Compound, Symmetry, Case, Theory, Remark, Average volume per atom [Å³ per atom]
Co2ZnGe, Cmmm, -, GGA-PBEsol, doubtful: it relaxed to a cell whose proportions differ from the given one's by over 8%, 11.4
RuZn2Ga, P63/mmc, -, HSE, -, 15.4
In2NAs, P3m1, +3% biaxial strain in the (10-10) plane, GGA-PBEsol, -, 21.9
CaO2, C2/c, -4.5% biaxial strain in the (001) plane, PET-OMat-S (machine-learned potential), -, 12.0
MoP2, C2/m, at 6 GPa, GGA-PBEsol, -, 13.9
SrInSnH, P3m1, -, r²SCAN, -, 24.8
PbGe3, R-3m, -, r²SCAN, -, 27.2
HfZrSi, Ima2, -, r²SCAN, -, 19.0